Computed values

[r2SCAN+rVV10] aluminum (100) surface, bare before adsorption, with 3.1 × 10¹⁴ N atoms/cm² adsorbed, 1.27 nm² cell (remark: a rebuilt layer, which a real surface needn't reach; from a provisional projection): mean ICOHP of the intact Al–Al back bonds before modification, for surface Al bonded to 1 N of the added atoms = -1.87 eV, mean ICOHP of the intact Al–Al back bonds after modification, for surface Al bonded to 1 added N = -1.57 eV